DFT results

Si0.5Ge0.5(100)-(2×1), with one H on each dimer atom, reaction Ge-H* + Ge2H6 → Ge-GeH3* + GeH4, 1.22 nm² cell, gas at 10 Pa | transition-state theory on HSE06-D3(BJ)//r2SCAN+rVV10 (remark: r2SCAN+rVV10 missed its lab check on sticking probabilities; one random arrangement of the alloy; with estimated vibrations) | common logarithm of the net per-site reaction rate in s⁻¹ at 150 °C, competition from other reactions ignored -20.7 | common logarithm of the net per-site reaction rate in s⁻¹ at 250 °C, competition from other reactions ignored -16.6 | common logarithm of the net per-site reaction rate in s⁻¹ at 350 °C, competition from other reactions ignored -13.8 | common logarithm of the net per-site reaction rate in s⁻¹ at 450 °C, competition from other reactions ignored -11.8
adsorbate-free W(110), surface W atom (bonded to 10 W, and to Hf of the adsorbate; level with the adsorbate-free surface's top heavy atom) beside the adsorbed product of the step Hf(NMe2)4 → Hf(NMe2)3* + NMe2*, surface coverage 0.88 nm⁻² | PBEsol ΔSCF on r2SCAN+rVV10 geometries (remark: its lab check passed, but had no case like this; the product may have lower forms) | W 4f7/2 binding energy (referenced to the Fermi level, calibrated to one measured line) 30.94 eV | W 4f7/2 BE shift from the substrate signal -0.45 eV